Calculated properties

crystal	symmetry	theory	volume per atom [Å3/atom]
B4Fe5Mn5Si2	#8	PET-OMat-S (machine-learned potential)	9.9